bare monoclinic HfO2(-111), Cl atom (in ClF; bonded to F, and to O of the surface) of reacted ClF3 (split into ClF (on O) and 2 × F (on Hf)), coverage 0.76 per nm²
functional: r²SCAN+rVV10
remark: other products may be lower
Cl-F bond distance: 1.67 Å
adsorbate–substrate bond distance d(Cl–O): 1.51 Å
height above the topmost non-hydrogen atom of the adsorbate-free surface: 2.0 Å